First-principles data

With r²SCAN, we obtain for the fcc Cu Σ59(553)/[11̄0] symmetric tilt boundary (remark: not checked against measurements) a W_sep (work of separation) of 2.60 J/m^2. With PBEsol, we obtain for the Σ41 (540)[001] symmetric tilt grain boundary in fcc Al (remark: not checked against measurements) a W_sep (work of separation) of 1.98 J/m^2. Calculations on the Σ3 (55-1)/(117)[1-10] asymmetric tilt grain boundary in fcc Ir with PBEsol (remark: not checked against measurements) yield a W_sep (work of separation) of 5.35 J/m^2. Calculations on MoSi₂ (C11b), (301)[010] symmetric tilt grain boundary with r²SCAN (remark: not checked against measurements) yield a W_sep (work of separation) of 3.82 J/m^2. With r²SCAN, we obtain for a twin boundary parallel to (101) in β-phase Ga₂O₃ (remark: not checked against measurements) a W_sep (work of separation) of 2.96 J/m^2. With PBEsol, we obtain for the Σ5 (310)[001] symmetric tilt grain boundary in rock-salt TiC (remark: not checked against measurements) a W_sep (work of separation) of 2.67 J/m^2. Calculations on the Σ51 (1 1 10)[1-10] symmetric tilt grain boundary in bcc Ta with r²SCAN (remark: not checked against measurements) yield a W_sep (work of separation) of 4.55 J/m^2. With PBEsol, we obtain for the (21-31) twin boundary in hcp Ru (remark: not checked against measurements) a W_sep (work of separation) of 5.44 J/m^2. Calculations on the Σ29 (520)[001] symmetric tilt grain boundary in CsCl-type RhAl with RPBE (remark: not checked against measurements) yield a W_sep (work of separation) of 2.68 J/m^2. With PBEsol, we obtain for the fcc Rh Σ13(431)[1̄11] STGB (remark: not checked against measurements; the work of separation may be too high) a W_sep (work of separation) of 4.09 J/m^2. With RPBE, we obtain for the (101)[010] symmetric tilt grain boundary in θ-CuAl2 (remark: not checked against measurements; a lower structure may exist) a W_sep (work of separation) of 1.80 J/m^2. With r²SCAN, we obtain for the Σ9 (114)[1-10] symmetric tilt grain boundary in CsCl-type IrAl (remark: not checked against measurements) a W_sep (work of separation) of 4.03 J/m^2.